First-principles data

## Rb2KOBr (P4/mmm)
r2SCAN+rVV10 results
effective mass of electrons: 0.38 m_e

## Al3Na4Ge3O12Cl (P-43n)
r²SCAN results
effective mass of electrons: 0.49 m_e

## RbOH·H2O (P21/c)
r²SCAN results
effective mass of electrons: 0.46 m_e

## half-Heusler LiCdAs (F-43m)
r²SCAN results
effective mass of electrons: 0.05 m_e

## tin monoxide (SnO) (Pmn21)
r2SCAN+rVV10 results
effective mass of electrons: 0.36 m_e

## HgTlCsS2 (P2/c)
r2SCAN+rVV10 results
effective mass of electrons: 0.40 m_e

## MoNdBa2O6 (P-1)
r2SCAN+U results
effective mass of electrons: 0.95 m_e

## Ti2NdLiO6 (Pmc21)
r²SCAN results
effective mass of electrons: 3.60 m_e

## Tc2PdTlO8 (P-1)
r²SCAN results
effective mass of electrons: 1.50 m_e

## AgRbIBr6 (Imm2)
r2SCAN+rVV10 results
effective mass of electrons: 1.90 m_e

## HoTb3K4S8 (R-3m)
r2SCAN+rVV10 results
effective mass of electrons: 0.58 m_e

## C2H2AgClN2S2 (P212121)
r2SCAN+rVV10 results
effective mass of electrons: 3.40 m_e

## germania (GeO2) (C2)
r²SCAN results
effective mass of electrons: 0.49 m_e

## RbNb2PSe10 (Pc)
r2SCAN+rVV10 results
effective mass of electrons: 4.00 m_e

## AmPaO4 (P4/mmm)
r²SCAN results
effective mass of electrons: 1.50 m_e

## LuFrO2 (P63/mmc)
r²SCAN results
effective mass of electrons: 0.40 m_e